{"compound": "monoclinic hafnium dioxide", "space_group": "#14", "system": "Ba_Hf–Liᵢ pair, charge 0, spin 1/2, about C1 symmetry, nucleus: Ba with 8 O at 2.37 to 3.21 Å, part of the defect, 4.41 Å from the atom with the most spin", "method": "PBEsol on HSE06 geometries", "remark": "this charge is never the stable one; the isotropic part lacks core polarization", "isotropic ¹³⁷Ba hyperfine coupling a [MHz]": 45.2, "anisotropic ¹³⁷Ba hyperfine parameter b (A∥ = a + 2b) [MHz]": 21.6}